PtHI (Ama2) was studied in r2SCAN+rVV10, where its electron effective mass along c equals 0.67 mₑ, its electron effective mass along the a axis equals 1.2 mₑ and its m_e* along b equals 3.5 mₑ.
sodium acid fluoride (NaHF2) (Pnnm, No. 58) was studied in r2SCAN meta-GGA, where its electron effective mass along the a axis equals 0.59 mₑ, its m_e* along b equals 0.60 mₑ and its electron effective mass along c equals 0.61 mₑ.
Within r2SCAN meta-GGA, LiScOSe (I-4m2, No. 119) is found to have an ab-plane effective electron mass of 0.75 mₑ.
Within r2SCAN+rVV10, BaSrAuI (R3m, No. 160) is found to have an ab-plane effective electron mass of 0.17 mₑ and an electron effective mass along c of 0.64 mₑ.
Within r2SCAN meta-GGA, Na3Cr2SbS6 (C2/m, No. 12) is found to have an electron effective mass along an axis tilted 8 degrees from [101] of 1.0 mₑ, a m_e* along b of 1.5 mₑ and an electron effective mass along an axis tilted 12 degrees from [10−1] of 3.8 mₑ.
Within r2SCAN+rVV10, Rb2PmUTe4 (P2/m, No. 10) is found to have an electron effective mass at 2° from the normal to the ab plane of 0.71 mₑ and an electron effective mass perpendicular to that direction of 0.38 mₑ.
Li2P2Se6 (C2/m) was studied in r2SCAN meta-GGA, where its m_e* at 9° from the (100) plane normal equals 1.0 mₑ, its m_e* along b equals 1.1 mₑ and its electron effective mass at 9° from the c axis equals 4.6 mₑ.
Na2CdSnO4 (P2/m, No. 10) was studied in r2SCAN meta-GGA, where its electron effective mass at 7° from the normal to the ab plane equals 0.36 mₑ and its electron effective mass perpendicular to that direction equals 0.30 mₑ.